DFT results

Formula & Space group & System & Method & Remark & Result \\
\hline
Mg5MnO6 & C2/m & - & r2SCAN+SOC & - & MAE per unit volume 0.0033 MJ/m³; anisotropy energy E$_{ani}$ 0.0024 meV per magnetic atom \\
As2TeSe2 & C2/m & Te vacancy & DD-RSH-CAM & further charges may be stable; From another starting structure this defect rearranged the whole cell, so a lower form exists, its energies are upper limits, and its levels may be wrong. But that is only a suspicion, since that run was in the first supercell, whose crystal had moved, and may have been on another site & charge-state transition level (2+/0) referenced to the VBM 0.47 eV; charge-state transition level (2+/0) under the CBM 0.43 eV \\
SnCa$_4$P & P4/mmm & - & r²SCAN & - & magnetic moment 0.00 Bohr magnetons per atom \\
CdO & R3m & - & HSE06+SOC & - & S$_{undoped}$(600 K) -720 uV/K; S$_{undoped}$(900 K) -474 uV/K \\
Au$_2$Ir$_2$Mg$_7$ & P$\bar{1}$ & - & r²SCAN & - & Au quadrupolar coupling magnitude 301 MHz; highest ν$_{NQR}$(Au) 154 MHz \\
Os$_2$NiSr$_3$O$_9$ & P$\bar{3}$m1 & - & r²SCAN & - & Néel temperature T$_N$ 319 K; Curie-Weiss temperature θ$_{CW}$ -494 K; bandwidth of spin-wave excitations 182 meV; maximum magnon propagation speed 32 km/s; lowest magnon velocity 14 km/s \\
Ni$_2$Mn$_3$ & P4/mmm & - & r2SCAN+SOC & - & MAE per unit volume -0.77 MJ/m³; anisotropy energy E$_{ani}$ -0.062 meV per magnetic atom \\
PtNb$_6$Ta & Amm2 & - & r²SCAN & - & η$_Q$(Ta) 0.40; principal EFG component V$_{zz}$ at the Pt site -5.13 ×10²¹ V/m²; η$_Q$(Pt) 0.62 \\